Computed values

Task: estimate the r2SCAN meta-GGA result for Tl2Hf3C2 [No. 166].
Answer: atomic volume 17.6 A^3/atom

Q: What does r2SCAN+U give for Mn5O8 [No. 12]?
A: The net magnetization is 0.00 T and the ferromagnetic stabilization energy relative to the lowest competing magnetic order is -1 meV per magnetic atom.

Task: estimate the r2SCAN+U result for the (010) face of Co5Ba5O13F [No. 9].
Answer: cation-site CO adsorption energy -0.34 eV

Task: estimate the r2SCAN+U result for Fe5Cs4Ge4Si3O24 [No. 2].
Answer: shear modulus of elasticity 15 GPa and E-modulus 40 GPa